DFT results

1. HCOOH(a) → HCO(a) + OH(a) on the ruthenium (10-15) surface: harmonic transition-state theory on r2SCAN+rVV10//rev-vdW-DF2 (remark: the same calculation in rev-vdW-DF2 missed its lab check on barriers) log10(k1/s⁻¹), forward step, T = 200 °C 8.6, log10(k1/s⁻¹), forward step, T = 300 °C 9.4, log10(k1/s⁻¹), forward step, T = 400 °C 10.0, log10 of the backward rate constant in site⁻¹ s⁻¹ at 300 °C and unit coverages -1.7, log10 of the reactive sticking coefficient at 300 °C 0.0
2. CHCCHCHCC(a) → CCCHCHCC(a) + H(a) on the Mo(110) facet: harmonic transition-state theory on r2SCAN+rVV10//rev-vdW-DF2 (remark: the same calculation in rev-vdW-DF2 missed its lab check on barriers) log10(k1/s⁻¹), forward step, T = 200 °C 3.1, log10(k1/s⁻¹), forward step, T = 300 °C 4.9, log10(k1/s⁻¹), forward step, T = 400 °C 6.2, log10 of the backward rate constant in site⁻¹ s⁻¹ at 300 °C and unit coverages 4.0